Computed values

- HCO adsorbed on Rh(111) precovered with 1.3 (Cp) per nm², 1.57 nm² cell: rev-vdW-DF2 net Bader charge of the adsorbate -0.45 e, adsorption-induced work function shift Δφ 0.02 eV, highest-frequency harmonic mode of the adsorbate 2853 cm^-1